rhombohedral TlAlPAs (R3m)
functional: PET-OMAD-S (machine-learned potential)
stiffness matrix element C44: 24.57 GPa
ν$_{VRH}$: 0.293
polycrystalline longitudinal sound velocity: 4.209 km s⁻¹
polycrystalline transverse sound velocity: 2.279 km s⁻¹
elastic Debye temperature θ$_D$: 259.2 K

Cr3NiAs4 (P-3m1)
functional: SevenNet-l3i5 (machine-learned potential)
stiffness matrix element C44: 64.44 GPa
ν$_{VRH}$: 0.322
polycrystalline longitudinal sound velocity: 4.970 km s⁻¹
polycrystalline transverse sound velocity: 2.546 km s⁻¹
elastic Debye temperature θ$_D$: 338.2 K

rhombohedral SnSi$_4$C$_5$ (R3m)
functional: PET-OMat-S (machine-learned potential)
stiffness matrix element C44: 134.7 GPa

Hf2MoCN2 (P3m1, No. 156)
functional: PET-MAD-S 1.6 (machine-learned potential)
stiffness matrix element C44: 139.1 GPa
ν$_{VRH}$: 0.280
polycrystalline longitudinal sound velocity: 5.669 km s⁻¹
polycrystalline transverse sound velocity: 3.134 km s⁻¹
elastic Debye temperature θ$_D$: 461.9 K

tetragonal AgNi$_3$Al$_4$ (P4/mmm)
functional: PET-OMat-S (machine-learned potential)
stiffness matrix element C44: 76.44 GPa
ν$_{VRH}$: 0.320
polycrystalline longitudinal sound velocity: 5.826 km s⁻¹
polycrystalline transverse sound velocity: 2.999 km s⁻¹
elastic Debye temperature θ$_D$: 424.0 K

tetragonal Ga$_3$P$_2$As (I$\bar{4}$m2), keeping the In$_3$P$_2$As lattice
functional: r2SCAN meta-GGA
stiffness matrix element C44: 24.32 GPa
ν$_{VRH}$: 0.013
polycrystalline longitudinal sound velocity: 4.096 km s⁻¹
polycrystalline transverse sound velocity: 2.876 km s⁻¹
elastic Debye temperature θ$_D$: 311.3 K

tetragonal VNi$_2$ (I4/mmm)
functional: GGA-PBE
stiffness matrix element C44: 95.43 GPa

trigonal HgZnSTe (P3m1)
functional: PET-OMAD-S+D3(BJ) (machine-learned potential)
stiffness matrix element C44: 13.67 GPa
ν$_{VRH}$: 0.397
polycrystalline longitudinal sound velocity: 3.115 km s⁻¹
polycrystalline transverse sound velocity: 1.290 km s⁻¹
elastic Debye temperature θ$_D$: 147.9 K

trigonal HgMgS$_2$ (P3m1)
functional: PET-OMat-S (machine-learned potential)
stiffness matrix element C44: 16.64 GPa

tetragonal CaPd$_2$PAs (P4mm)
functional: SevenNet-l3i5 (machine-learned potential)
stiffness matrix element C44: 11.63 GPa

trigonal Hg$_6$S$_3$Te$_2$Se (P31m)
functional: Stillinger-Weber (force field)
stiffness matrix element C44: 17.16 GPa
ν$_{VRH}$: 0.353
polycrystalline longitudinal sound velocity: 3.116 km s⁻¹
polycrystalline transverse sound velocity: 1.485 km s⁻¹
elastic Debye temperature θ$_D$: 163.4 K

tetragonal AgCu$_2$Ga (P4/mmm)
functional: MACE-MPA-0 (machine-learned potential)
remark: doubtful: it relaxed to a cell whose proportions differ from the given one's by over 8%
stiffness matrix element C44: 55.59 GPa
ν$_{VRH}$: 0.415